DFT results

According to r²SCAN+rVV10, InAl3Sb4 [P-43m] has a bulk modulus B0 of 54 GPa.